Calculated properties

At the PBEsol level, HfVCSi in R3m shows a density of 8.428 g/cc, an average nearest-neighbor distance of 2.230 angstrom, a lattice parameter a of 3.078 angstrom, a c lattice constant of 19.41 angstrom and a V-site bond length averaged over the 3 nearest neighbours of 2.051 angstrom.